Within r²SCAN with spin–orbit coupling, K$_3$TeS$_2$ in P-62m is found to have a hole-band spin splitting of 0.00 meV and a conduction-band spin splitting of 0.00 meV.

Within r²SCAN with spin–orbit coupling, LiHI3 in P-1 is found to have a hole-band spin splitting of 0.00 meV, a spin-splitting coefficient α$_{VB}$ of 0.00 eV Å, a conduction-band spin splitting of 0.00 meV and a spin-splitting coefficient α$_{CB}$ of 0.00 eV Å.

Within r²SCAN with spin–orbit coupling, Pb$_2$NbO$_2$(SeO$_3$)$_2$Cl in P2$_1$ is found to have a hole-band spin splitting of 2 meV and a conduction-band spin splitting of 0.00 meV.

Within r²SCAN with spin–orbit coupling, Zr$_2$ON$_2$ in P1 is found to have a hole-band spin splitting of 0.00 meV and a conduction-band spin splitting of 0.00 meV.